First-principles data

Calculations on o-DyMnO3 with r2SCAN+U yield an effective mass of electrons along the crystallographic b axis of 0.70 mₑ, a me* along a of 3.7 mₑ and an electron m* (∥ c) of 4.0 mₑ.
Calculations on Cd3ZnBr8 [R-3m] with r2SCAN+rVV10 yield an effective mass of conduction electrons within the a–b plane of 0.28 mₑ and an electron m* (∥ c) of 0.31 mₑ.
Calculations on BaCoV2O8 [P-3] with r2SCAN+U yield an effective mass of conduction electrons within the a–b plane of 14 mₑ and an electron m* (∥ c) of 15 mₑ.
Calculations on Li2CoI4 [I-42m] with r2SCAN+U+rVV10 yield an effective mass of conduction electrons within the a–b plane of 26 mₑ and an electron m* (∥ c) of 18 mₑ.